DFT results

We ran DFT (r2SCAN) on Ge at the Cu Σ11 (113) symmetric tilt GB with [11̄0] tilt axis (fcc) (solute coverage of one atom per 0.85 nm²) (remark: this method missed its lab check) and found that its solute binding energy at the most stable site relative to a substitutional site in bulk Cu, negative if bound is -0.15 eV.